mBEEF gives Vac(Ti) (q = 0) (6-fold site) in titanium gold arsenide Ti₆AuAs₂ (P31m, no. 157) (27-atom supercell, referenced to the pure elements) (remark: doubtful: it includes the strain energy of another functional's geometry) a ΔEf of 1.93 eV.